Calculated properties

We ran LDA on polar orthorhombic (Pca21) HfO2 with Y on 6.25% of the cation sites and compensating vacancies on 1.56% of the O sites (clamped to the polar phase's (111) plane at +2% biaxial strain, in its own lowest orientation, one quasi-random Hf30Y2O63 cell) (remark: not checked against measurements) and found that its calculated band gap (counting any defect levels) is 3.47 eV.
We ran r2SCAN on HSE06 geometries on the C_i–As_C complex in C (carbon) [Fd-3m] (charge 0, spin 1/2, about Cs symmetry, nucleus: C with 3 C at 1.40 to 1.45 Å and 1 As at 1.81 Å, 1.4 Å from the atom with the most spin) (remark: its atoms moved far from the named sites) and found that its site spin magnetisation (Voronoi-cell integration) is -0.005 electrons.
When Al(CH3O)I2* splitting into AlI2* and CH3O* on the (110) facet of D0₂₃-ZrAl3, Al-terminated is calculated with optB88-vdW//rev-vdW-DF2 (remark: the same calculation in rev-vdW-DF2 missed its lab check), the reaction barrier measured from the adsorbed reactant is 0.76 eV and the transition-state energy referenced to the vapour-phase reactant is -2.29 eV.
We ran DD-PBE0 on HSE06 geometries on the F_i–Al_Si complex in 4H-silicon carbide [P63mc] (4H polytype, charge -1, spin 1/2, on the hexagonal site of Si, about C1 symmetry, nucleus: Al with 1 F at 1.77 Å and 3 C at 1.94 to 1.99 Å, part of the defect, 2.44 Å from the atom with the most spin) (remark: this charge is never the stable one; the isotropic part lacks core polarization) and found that its ²⁷Al isotropic hyperfine coupling constant is -14.1 MHz and its axial part b of the aluminum-27 hyperfine interaction (A∥ = A_iso + 2b) is 6.42 MHz.
When an O atom (bonded to 2 In and 2 Zn; 3.09 Å from the defect) at an O vacancy with one H 4.1 Å away (charge -1; as H on metal; the missing O was bonded to 1 In and 3 Zn; the metals nearest to the vacant site are In at 1.4 Å, Zn at 1.8 Å, Zn at 2.1 Å, Zn at 2.7 Å and Zn at 3.3 Å) in indium zinc oxide (amorphous, 1 In per 3 Zn) is calculated with HSE06 on r2SCAN geometries (remark: such values missed their lab check; a learned potential made the glass; it may ionize in a larger cell; metals trap two of the electrons, and in HSE06 such forms are almost never as stable as charge +1; the sign means little, as η is near 1), the oxygen-17 quadrupolar coupling C_Q is -1.64 MHz.
When O diffusion along the Σ9 (221)[1-10] symmetric tilt grain boundary in fcc Cu is calculated with r2SCAN (remark: this method missed its lab check), the energy of O in the substitutional position above its ground-state configuration there is 0.27 eV and the energy of interstitial O above the most favourable O configuration there is 0.00 eV.
When the point defect Mo_Ga in Al3GaP4 [P-43m] (chemically ordered alloy) is calculated with HSE06, the most positive stable charge state is 1 e and the lowest stable charge state is -1 e.
When the Va_Al–S_N complex in wurtzite aluminum nitride (spin-polarized, total moment 1 μB at charge state -1 and 0 μB at charge state -2) is calculated with r2SCAN (remark: from an extrapolated curve; such barriers missed their lab check, and real ones can be far lower), the classical activation energy for hole capture at charge -2, from the CC diagram is 1.51 eV.
We ran DD-r2SCAN on interstitial H next to interstitial O in monoclinic HfO2 [P21/c] (net spin 1 μB at charge 0 and 0 μB at charge -1) (remark: one charge is never the lowest (negative U); such values missed their lab check) and found that its Franck–Condon relaxation energy in charge state 0 after a vertical transition from charge state -1 is 1.53 eV, its HR factor, q = 0, starting at the q = -1 geometry is 45, its effective phonon energy ħΩ in charge state 0, along the 0/-1 configuration coordinate is 30 meV, its Franck–Condon relaxation energy in charge state -1 after a vertical transition from charge state 0 is 1.79 eV, its HR factor, q = -1, starting at the q = 0 geometry is 52 and its effective phonon energy ħΩ in charge state -1, along the 0/-1 configuration coordinate is 31 meV.
When a 4-atom tungsten cluster supported on hydroxylated α-Al2O3(0001) bearing 15.3 bridging OH per square nanometre (putative global minimum, unreacted with the surface) is calculated with PBEsol (remark: the same calculation in r2SCAN+rVV10 missed its lab check; may include a change of the surface itself; the intact adatom is only metastable; rests on an intact structure that is metastable against reacting with the surface), the Eb/n relative to isolated adatoms (positive = attractive) is 3.86 eV and the E_detach (one atom to an isolated adatom) is 5.49 eV.
We ran B2GP-PLYP-D3(BJ)//ωB97X-D3(BJ) on the gas-phase dissociative ionization e⁻ + BMe2(NiPr2) → BMe2 + NiPr2⁺ (rearranged) + 2 e⁻ (remark: not checked against measurements) and found that its thermochemical onset at 0 K is 9.65 eV.
We ran r2SCAN (VASP) on Zn replacing B at the coherent twin interface with (111) twin plane in cubic BAs [F4̄3m] (rotational twin, charge state -1) (remark: not checked against measurements; uncertain by about 0.005 eV from the potential step across the fault) and found that its dopant segregation energy at the site closest to the fault plane, taken from the side of the polar fault with the lower dopant energy, negative values meaning segregation is favored is -0.092 eV.
When an isolated Pb adatom on H-covered Si(111) (H bound 1:1 to the top-layer Si atoms) is calculated with PBEsol (remark: the same calculation in r2SCAN+rVV10 missed its lab check on barriers; it has partly or wholly broken a bond of the surface), the Ed (hopping, easiest direction) is 0.579 eV.
We ran optB88-vdW//rev-vdW-DF2 on the gas-to-solid reaction forming one NiAl(s) from Ni(CH2CHCH2)2(g) and 3 Al(CH3)3(g), with 2 Al(CH2CHCH2)(CH3)2(g) and 5 CH3(g) as by-products (remark: this method missed its lab check, putting depositions too far uphill) and found that its ΔE_rxn (electronic) is 6.80 eV, its thermodynamic driving force as ΔG of reaction at 200 °C, each gas at 1 bar is 4.53 eV, its thermodynamic driving force as ΔG of reaction at 300 °C, each gas at 1 bar is 4.13 eV and its thermodynamic driving force as ΔG of reaction at 400 °C, each gas at 1 bar is 3.74 eV.
We ran r2SCAN-D4//ωB97X-D3(BJ) on dissociative ionization of gaseous MgCl(NiPr2) by electron impact to give rearranged Mg(NiPr2)⁺, neutral Cl and 2 outgoing electrons (remark: not checked against measurements) and found that its thermochemical onset at 0 K is 11.37 eV.
When the S_N–Li_Ga complex in wurtzite gallium nitride [P63mc] (charge -1, atom: Ga with 3 N at 1.92 to 1.93 Å and 1 S at 2.22 Å, 2.2 Å from the defect) is calculated with r2SCAN ΔSCF (remark: such values missed their lab check, which had only other elements), the change in gallium 2p binding energy from its perfect-crystal value is -0.07 eV, the Ga 2p initial-state CLS vs. defect-free bulk is 0.05 eV and the final-state contribution to the Ga 2p core-level shift relative to the perfect crystal is -0.12 eV.
We ran r2SCAN+rVV10 on Pd on Ga's site in zinc-blende GaSb [F-43m] and found that its Bader charge of the Pd atom in charge state 0 is -0.47 e and its Bader charge of the Pd atom in charge state -2 is -0.55 e.
When an O atom (bonded to 1 H at 0.99 Å and 2 Al at 1.79 to 1.86 Å; bonded to the added H; 0.4 Å into the amorphous In3GaZn2O8 from the interface) at C on O's site with added H (charge +7; 0.6 Å into the amorphous In3GaZn2O8 from the interface) in a stack of a-Al2O3/a-In3GaZn2O8 stack is calculated with r2SCAN ΔSCF on HSE06 geometries (remark: atoms' shifts narrowly missed their lab check; one small model of the interface; includes a wider rearrangement of the stack; an unsure alignment; atoms move off their sites), the O 1s core-electron binding energy shift (ΔCEBE), zeroed at the interior average of the amorphous In3GaZn2O8 film without the defect is 3.06 eV.
When (001)-oriented polar orthorhombic Hf0.5Zr0.5O2 (space group Pca2_1) between short-circuited (110)-oriented tungsten electrodes (8-cation-plane ordered-alloy film, bcc W electrodes strained to the film's in-plane lattice, abrupt monodomain model, P referenced to cubic fluorite, top electrode's interfacial plane replaced by Nb, polarization directed toward the top interface) is calculated with r2SCAN+rVV10 (remark: not checked against measurements), the electric field in the film perpendicular to the interfaces (positive in the polarisation direction) is -1.5 MV/cm.
When an N vacancy with added OH near the interface of Al2O3 on GaN(0001) (interface 1 (Al2O3 on Ga-polar GaN(0001)), 1.5 Å into the GaN) is calculated with HSE06 (remark: one site in one model; the passivant doesn't stay bonded at the defect), the net magnetic moment (spin only) in charge state +2 is 0.00 μ_B.
When a vacant Si site near the interface between a SiO2 overlayer and Si0.75Ge0.25(110) constrained to the in-plane lattice of Si (8.7 Å into the Si0.75Ge0.25 from interface 1, at a site bonded to 4 Si, Fermi level at the VBM of Si0.75Ge0.25, against Si) is calculated with HSE06 (remark: one site in one model; a nearby site is lower; a lower state of another sort isn't counted; not converged with the cell's size; not checked against measurements), the formation energy, charge state +1 is 4.21 eV.
We ran RPBE on r2SCAN+rVV10 geometries on a metal-ferroelectric-metal stack of (111)-oriented Pca2_1 Hf0.5Zr0.5O2 and Pt(111) electrodes at zero bias (6 cation planes thick, ordered alloy, fcc Pt strained to fit the film, abrupt single-domain model, polarization counted from cubic fluorite, with 1/2 H added for each outermost cation at its top interface, polarized toward the top interface) (remark: not checked against measurements; an electrode reconstructed; an electrode reconstructed in the reference capacitor; includes any change in the interface's reconstruction) and found that its energy of hydrogenating the interface from its stoichiometric state, referenced to H2 at 0 K, uncorrected is 0.15 eV per H added.
We ran r2SCAN+rVV10 on rescaled rev-vdW-DF2 geometries on a single Sn-for-Si substitution 4.5 Å deep in the Mo/Si-terminated (110) slab of tetragonal MoSi2 (remark: the same calculation in rev-vdW-DF2 missed its lab check on pure metals) and found that its substitution energy referenced to solid α-Sn and solid Si is 2.09 eV.
We ran HSE06 on r2SCAN geometries on an O atom (bonded to 2 In and 2 Zn at 1.96 to 2.24 Å) in amorphous In-Zn oxide (In:Zn = 1:1) (defect-free, quenched sample 5) (remark: such values missed their lab check; a learned potential made the glass) and found that its oxygen-17 quadrupolar coupling C_Q is -3.54 MHz.
We ran PBEsol on a single In adatom at an A step (with a square microfacet) of Al(111) and found that its adsorption energy difference between the foot of the step and the terrace (step minus terrace, negative if the step is favored) is -0.558 eV.
When a cluster of 4 Co atoms on a MoTe2 monolayer (energetically best mounded or standing shape) is calculated with r2SCAN+rVV10 (remark: an atom lies within the surface), the minimum Co-Co interatomic distance in the cluster is 2.28 Å, the nearest-neighbour distance to surface Mo is 2.32 Å, the net Bader charge of the cluster is 0.05 e, the Σm_Hirshfeld over the cluster atoms (spin only) is 6.3 μ_B and the cluster adhesion energy referenced to the unrelaxed gas-phase cluster in its supported shape (positive means bound) is 4.44 eV.
When brittle cleavage along a (10-10) sheet of Si solutes occupying N lattice sites in TaN (tantalum nitride) [P-6m2] (WC structure type, 2.95 Si/nm² = 1 per 4 primitive 2D cells, no net cell charge, interplanar spacing at the cut 1.70 Å, terminations N and Ta on the two faces) is calculated with r2SCAN (remark: r2SCAN probably overstates the clean faces' magnetism; the guest affects this cut only indirectly), the cohesive stress at a rigid separation of 0.25 Å is 43.7 GPa, the cohesive stress at a rigid separation of 0.45 Å is 53.7 GPa, the cohesive stress at a rigid separation of 0.52 Å is 54.2 GPa, the cohesive stress at a rigid separation of 0.65 Å is 52.7 GPa, the cohesive stress at a rigid separation of 0.9 Å is 43.4 GPa and the cohesive stress at a rigid separation of 1.4 Å is 16.4 GPa.
We ran RPBE on the RuAl(110)-supported Pt_4 cluster (bare support) (putative global minimum, unreacted with the surface) (remark: the same calculation in r2SCAN+rVV10 missed its lab check; a larger cell may hold a lower, longer shape) and found that its Eb/n relative to isolated adatoms (positive = attractive) is 0.06 eV, its E_detach (one atom to an isolated adatom) is -0.11 eV, its formation energy per atom with respect to bulk metal is -0.09 eV, its cluster binding energy per atom with respect to atoms in vacuum (> 0 if bound) is 4.92 eV and its fragmentation energy, N → 2 + 2 atoms, both fragments adsorbed is 0.29 eV.
We ran r2SCAN+rVV10 + harmonic transition-state theory on rescaled r2SCAN geometries and vibrations on migration of the O interstitial in V2N (divanadium nitride) [P-31m] (easiest diffusion direction, lying in (001)) (remark: not checked against measurements; one saddle of the network is mostly a move of host atoms, with an assumed prefactor) and found that its log10 of the diffusion coefficient in m²/s at 100 °C is -27.7, its log10 of the diffusion coefficient in m²/s at 400 °C is -18.4, its log10 of the diffusion coefficient in m²/s at 800 °C is -14.1, its activation energy for diffusion from the Arrhenius slope at 400 °C is 1.54 eV and its base-10 logarithm of the Arrhenius prefactor for diffusion in m²/s at 400 °C is -6.9.
We ran harmonic transition-state theory on optB88-vdW//rev-vdW-DF2 on the reaction Mo(N(CH3)2)4* → Mo(CH3NCH2)(N(CH3)2)3* + H* on Mo(110) precovered with 9.1 CO per nm² (1.75 nm² cell) (remark: the same calculation in rev-vdW-DF2 missed its lab check on clean surfaces' barriers; any barrier to entering the layer is left out; may be too fast, as any rise to the separated fragments isn't counted) and found that its log10 of the reactive sticking coefficient at 300 °C, neglecting site blocking by the layer is 0.0.
When Zn(C2H5)2 + H2O2 → Zn(C2H5)(OOH) + C2H6 (gas-phase protonolysis) is calculated with transition-state theory with Eckart tunneling on PW6B95-D3(BJ)//ωB97X-D3(BJ) (remark: the same calculation in ωB97M-V missed its lab check on rates), the log10 of the high-pressure-limit rate constant (cm³ molecule⁻¹ s⁻¹) at 100 °C is -21.8, the log10 of the high-pressure-limit rate constant (cm³ molecule⁻¹ s⁻¹) at 200 °C is -20.3, the log10 of the high-pressure-limit rate constant (cm³ molecule⁻¹ s⁻¹) at 300 °C is -19.3 and the log10 of the high-pressure-limit rate constant (cm³ molecule⁻¹ s⁻¹) at 400 °C is -18.5.
We ran RPBE//rev-vdW-DF2 on atomic O adsorbed on Ru(10-15) precovered with 1.2 chd per nm² (1.69 nm² cell, chd: 1,3-cyclohexadiene) (remark: the same calculation in rev-vdW-DF2 missed its lab check on clean surfaces; the clean surface's cell may differ in width) and found that its ΔΔE_ads vs. clean surface (positive = weaker binding) is -0.03 eV.